DFT results

Formula  Symmetry  System  Theory  Remark  Result
the aqueous equilibrium [Ga(NH2OH)2(H2O)4]³⁺ + NH2OH ⇌ [Ga(NH2OH)3(H2O)3]³⁺ + H2O  -  ligand, in any protonation state: hydroxylamine  PBE0-D3(BJ)/SMD//B3LYP-D4 with 12 explicit outer waters  the same calculation in ωB97M-V/SMD missed its lab check; the method's mean absolute error on like measurements is 3.3 log units  log10 of the binding constant at 25 °C 0.8
bilayer of GaSe-type Ga2SSe (S-Ga-Ga-Se from the bottom) on GaSe in AbbA BaaB stacking  -  registry given bottom first, anions in caps, strained to a shared lattice constant a  r²SCAN+rVV10  not checked against measurements  valence band maximum relative to the vacuum above (at 0.14 of the way from Γ to K) -5.694 eV; share of the valence band maximum on layer 1 from the bottom 62 %; share of the valence band maximum on layer 2 from the bottom 38 %; conduction band minimum relative to the vacuum above (at M) -3.654 eV; share of the conduction band minimum on layer 1 from the bottom 9 %; share of the conduction band minimum on layer 2 from the bottom 91 %
GaAl3P4  P-43m, no. 215  Sn_P defect, alloy with an ordered atomic arrangement  HSE06  not checked against measurements  lowest stable charge -1 e
additional Sn atom in porous low-k organosilicate (SiCOH) containing two CH3 groups for every three Si  -  total charge +2, EF halfway between the band edges, sample mean over cells with the metal at each cell's lowest-energy site  HSE06 on r²SCAN geometries  not checked against measurements; the glass is a bond-switching model  solution energy (against a free Sn atom) 0.37 eV
SiO2/4H-SiC(11-20) stack  -  Si atom (bonded to 3 C at 1.86 to 1.97 Å; 1.8 Å from the defect's centre; 7.1 Å into the 4H-SiC from the interface) at a C vacancy (charge 0; 6.9 Å into the 4H-SiC from the interface) in a stack  PBEsol ΔSCF on HSE06 geometries  atoms' shifts narrowly missed their lab check; one small model of the interface; the frozen core made Si's shifts 12% too large in test molecules  core-level Si 2p binding-energy shift (relative to the mean line inside the 4H-SiC without the defect) -0.40 eV; initial-state part of the Si 2p shift (relative to the mean line inside the 4H-SiC without the defect) 0.11 eV; final-state (screening) part of the Si 2p shift (relative to the mean line inside the 4H-SiC without the defect) -0.51 eV
hydroxylated α-Al2O3(0001), with 15.3 bridging OH per nm²  -  N atom (in a molecule with no bond to the surface; bonded to 2 C and Mo; one of 2 alike) of intact adsorbed Mo(NtBu)2(NMe2)2, coverage 0.73 per nm²  r²SCAN on r²SCAN+rVV10 geometries  -  Bader charge of N (ground state) -1.22 e; Bader charge of N (with the core hole, counting its charge) -1.17 e; adsorbate's gain of Bader electrons with the core hole (which overstates the charge transfer) 0.07; range of the initial-state N 1s shifts over the like atoms (highest less lowest) 0.20 eV
V2AlC  P63/mmc, no. 194  N bound to the V vacancy, N coordination: 3 Al + 2 V  r²SCAN  -  shortest N-Al distance 1.88 Å; shortest N-V distance 2.00 Å; distance of N from the nearest ideal Al site (an occupied one) 1.62 Å; distance of N from the nearest vacated V site 3.5 Å
β-Ga2O3  -  C_O–C_O center, charge +1, spin 1/2, on the O site with 3 Ga at a mean 1.91 Å and the O site with 3 Ga at a mean 1.91 Å, about Ci symmetry, nucleus: O with 4 Ga at 1.87 to 2.05 Å, 2.8 Å from the atom with the most spin, mean of 2 alike  HSE06  -  principal ¹⁷O hyperfine value (smallest in size) 5.47 MHz; principal ¹⁷O hyperfine value (middle in size) 5.80 MHz; principal ¹⁷O hyperfine value (largest in size) -10.3 MHz; core-polarization part of the isotropic ¹⁷O hyperfine coupling 4.17 MHz